1. Tl2MgNiGaAl9F36 (P-1): r2SCAN meta-GGA (remark: the magnetic order is undecided) total magnetic moment per atom 0.04 μ_B/atom
2. Li2LuYFe2H12 (I-42d): r2SCAN meta-GGA total magnetic moment per atom 0.00 μ_B/atom
3. Ca3Ta4Nb2O12 (Cmm2): r2SCAN meta-GGA total magnetic moment per atom 0.00 μ_B/atom
4. Ba3Sn3Si2O13 (P-62m): r2SCAN meta-GGA total magnetic moment per atom 0.00 μ_B/atom
5. K3(O2)I (P4/mmm): HSEsol total magnetic moment per atom 0.00 μ_B/atom
6. Y2Au3Al5 (Cmc2_1): r2SCAN meta-GGA total magnetic moment per atom 0.00 μ_B/atom
7. SiO2 (I-43m): r2SCAN meta-GGA total magnetic moment per atom 0.00 μ_B/atom
8. LaSiO (R-3m): DFT-LDA total magnetic moment per atom 0.00 μ_B/atom
9. BaTa2Si4O14 (Pc): r2SCAN meta-GGA total magnetic moment per atom 0.00 μ_B/atom
10. Mn5Fe2H13 (P-1): r2SCAN meta-GGA total magnetic moment per atom 0.00 μ_B/atom
11. Y2Zr4O11 (Cm): r2SCAN meta-GGA total magnetic moment per atom 0.00 μ_B/atom
12. Pb2Pt2O7 (Fd-3m): r2SCAN meta-GGA total magnetic moment per atom 0.06 μ_B/atom
13. TcGe (Pnma): r2SCAN meta-GGA total magnetic moment per atom 0.00 μ_B/atom
14. Tm3Pt4 (R-3): r2SCAN meta-GGA (remark: 4f moments left out) total magnetic moment per atom 0.00 μ_B/atom
15. YCdZn2P3 (Cmc2_1): DFT (PBEsol) total magnetic moment per atom 0.00 μ_B/atom
16. Al2CTe (Pna2_1): r2SCAN meta-GGA total magnetic moment per atom 0.00 μ_B/atom
17. Li2InBi (Fm-3m): r2SCAN+rVV10 total magnetic moment per atom 0.00 μ_B/atom
18. Ag (Pmna): r2SCAN meta-GGA total magnetic moment per atom 0.00 μ_B/atom
19. TlZn3O4 (I-42m): r2SCAN meta-GGA (remark: the magnetic order is undecided) total magnetic moment per atom 0.07 μ_B/atom
20. Ni9In7Ga2 (P-62m): r2SCAN meta-GGA total magnetic moment per atom 0.00 μ_B/atom
21. In8GeO8 (Fm-3m): DFT (PBEsol) total magnetic moment per atom 0.00 μ_B/atom
22. KNa4Ca4V4O16F (I-4): r2SCAN meta-GGA total magnetic moment per atom 0.00 μ_B/atom
23. Ca2Th4P5 (P-3m1): DFT (PBEsol) total magnetic moment per atom 0.00 μ_B/atom
24. Al5AsP4 (Cmc21): r2SCAN+rVV10 total magnetic moment per atom 0.00 μ_B/atom
25. TiTa3B8 (P6/mmm): r2SCAN meta-GGA total magnetic moment per atom 0.00 μ_B/atom
26. NbMnFe2Co4 (I4/mmm): r2SCAN meta-GGA total magnetic moment per atom 1.89 μ_B/atom
27. TlPF6 (Pa-3): r2SCAN+rVV10 total magnetic moment per atom 0.00 μ_B/atom
28. ZnIn2S4 (P2/m): HSE06 hybrid DFT total magnetic moment per atom 0.00 μ_B/atom
29. CuAu-ordered In0.5Al0.5As (P-4m2): r2SCAN+rVV10 total magnetic moment per atom 0.00 μ_B/atom
30. HfO2 (Pnma): PBE0 total magnetic moment per atom 0.00 μ_B/atom
31. Ag2Ga2TeS3 (C2): r2SCAN meta-GGA total magnetic moment per atom 0.00 μ_B/atom
32. Zr4N3Cl2 (P-3m1): r2SCAN+D4 total magnetic moment per atom 0.00 μ_B/atom